Calculated properties

Calculations on C10H20MgO12 [P-1] (under 1.5 GPa) with r2SCAN+D3(BJ) yield a theoretical minimum direct energy gap of 3.365 eV.